Computed values

Formula & Symmetry & System & Theory & Remark & c$_{44}$ [GPa] & ν$_{VRH}$ & Longitudinal wave velocity of the polycrystalline aggregate [km s⁻¹] & Transverse elastic wave velocity in the polycrystal [km s⁻¹] & θ$_D$^el [K] \\
\hline
Mn3ZnC2 & P63/mmc & spins ferromagnetic & DFT (r2SCAN) & doubtful & 95.45 & 0.246 & 6.619 & 3.842 & 580.2 \\
KSbTe$_2$ & R3m & lattice fixed to that of RbSbTe$_2$ & PET-OMat-S (machine-learned potential) & - & 9.03 & 0.271 & 2.774 & 1.554 & 152.4 \\